Computed values

| crystal | symmetry | case | expt. | method | remark | result |
|---|---|---|---|---|---|---|
| Ga₅PAsSb₃ | R3m | - | - | DFT-PBEsol | - | incompressibility 58 GPa |
| magnesium gold nitride Mg₃AuN | Pm3̄m | - | - | hybrid DFT (HSE06) | - | frequency of the lowest Γ-point optical mode (negative values denote imaginary frequencies) 117.9 cm⁻¹ |
| ordered ZnS₀.₂₅Se₀.₇₅ | P4̄3m | 6 GPa | - | DFT-PBEsol | without LO-TO splitting | highest optical phonon frequency at Γ 328 cm⁻¹ |
| ScAlO₃ perovskite | Pnma | - | - | r²SCAN+D3(BJ) | - | theoretical E_gap 5.21 eV |
| Zr-Al compound Zr₃Al | Pmmn | fixed Zr₃Sn cell | - | DFT (r2SCAN) | - | mean NN distance 3.045 angstrom; mean distance d_avg of the 12 nearest atoms from the Al site 3.156 angstrom |
| In₄N₃P | P3m1 | - | - | r²SCAN-L | - | atomic volume 18.0 A^3/atom |
| LaHfSbO₆ | P312 | - | - | AM05 | - | electron effective mass m* 0.56 mₑ |
| Mn-Co-Sn compound MnCo₂Sn | Fm3̄m | strained +3.38% in shear between [110] and [001] | unstrained MnCo2Sn (L2_1, Fm-3m): ordered moment 3.6 μB (for Mn) | hybrid DFT (HSE06) | - | mean density of states in a window of roughly ±0.2 eV centred on EF 0.567 states/eV per atom; spin polarisation of the electronic states near the Fermi level -60.60 %; highest spin magnetic moment among all atomic sites 4.086 μ_B |
| Hf-Zr-Ag compound Hf₂ZrAg | P4/mmm | fixed Hf₂NbAg cell | - | DFT (LDA) | - | mean density of states in a window of roughly ±0.2 eV centred on EF 1.186 states/eV per atom; Fermi velocity averaged over the Fermi surface 3.529 10⁵ m/s |
| AlBNP | P3m1 | (0001) plane strained biaxially by +1.5% | - | DFT-PBEsol | - | total energy per atom referenced to zero strain 6.662 meV per atom; ⟨σ∥⟩ (tension positive) 6.119 GPa |
| mercury lead selenide HgPbSe | P3m1 | - | - | DFT-PBEsol | - | frequency of the lowest Γ-point optical mode (negative values denote imaginary frequencies) 60.28 cm⁻¹ |
| Y2AgCu3 | P4mm | - | - | PET-OMat-S (machine-learned potential) | - | frequency of the lowest Γ-point optical mode (negative values denote imaginary frequencies) 54.56 cm⁻¹ |
| Au-Al compound Au₅Al | P6̄2m | - | - | PET-OMat-S (machine-learned potential) | - | atomic volume 17.5 A^3/atom |
| Cd-Nb-Au compound CdNbAu₂ | P4/mmm | - | - | r²SCAN+rVV10 | - | atomic volume 17.8 A^3/atom |
| tungsten selenide WSe₃ | Pm3̄m | (001) plane strained biaxially by +2.4% | - | vdW-DF-cx | doubtful | total energy per atom referenced to zero strain 16.26 meV per atom |
| CdSnS2 | C2/m | -1.2% biaxial strain in the (001) plane | - | CHGNet 0.3.0 (machine-learned potential) | - | frequency of the lowest Γ-point optical mode (negative values denote imaginary frequencies) -125.3 cm⁻¹ |